With DFT (PBEsol), we obtain for a neutral vacancy on the Ga sublattice (VGa) (site 1 of 5) in InGa₅AlAs₇ in R3m (42-atom host supercell) (remark: doubtful: the moment doesn't fit the electron count, so bands are partly filled on this k-mesh) a net spin magnetisation per cell of 0.712 μB and a maximum atom-resolved spin moment of 0.092 μB. With r²SCAN+rVV10, we obtain for the (112̄0) surface plane of Ti₂PtNiAl₂ in P6̄m2 (slab thickness = 8.7 Å) a calculated E_gap of 0.0 eV. Calculations on TaNb₂W₈ in C2/m with DFT (PBEsol) yield a D(E) averaged from about 0.4 eV below to about 0.4 eV above EF of 0.433 states/eV per atom. Calculations on a neutral O interstitial in Cr2TiO4 in Fddd (28-atom cell) with HISS yield a calculated width of the largest electronic gap close to EF of 1.336 eV, a calculated HOMO-LUMO gap of 1.336 eV, a net spin magnetisation per cell of 0.000 μB and a maximum atom-resolved spin moment of 3.208 μB. Calculations on I on the Se site (ISe) (site 4 of 4) in Pb₅Sn₂Se₇ in C2/m (1/14 substitution) with DFT-LDA (remark: doubtful) yield a substitution energy of 0.2 eV. With PET-OMat-S (machine-learned potential), we obtain for ZrTaCoNi₃ in R3m a ΔEf of -0.3 eV per atom. Calculations on a neutral vacancy on the B sublattice (VB) (site 1 of 2) in Ba₂YB₂O₆Cl in P2₁/m (vs. pure elements, 48 atoms/cell) with DFT (PBEsol) yield an E_form of 9.2 eV. Calculations on MnAgIn₂Se₂S₂ in Fmm2 with HSE06 hybrid DFT yield a maximum atom-resolved spin moment of 4.362 μB.